Task: estimate the PBEsol+DMFT at 600 K with a fixed double counting, paramagnetic result for Ni<sub>7</sub>Li in Fm-3m (double counting: fixed, kelvin: 600).
Answer: paramagnetic DMFT band gap 0.0 eV, DMFT mass enhancement 1.9, electronic specific heat coefficient γ per formula unit from dynamical mean-field theory 95.4 mJ/(mol K²), largest dynamically screened local magnetic moment along a single axis in the paramagnetic phase (DMFT) 0.3 μB and largest DMFT instantaneous local moment m<sub>inst</sub> along the spin quantisation axis 1.03 μB

Task: estimate the r²SCAN result for Fe<sub>4</sub>HfLu in F-43m.
Answer: density 10.65 g/cc, energy relative to competing phases -4 meV atom⁻¹, cohesive energy per atom 5.05 eV/atom and DOS at the Fermi level 0.27 per eV per atom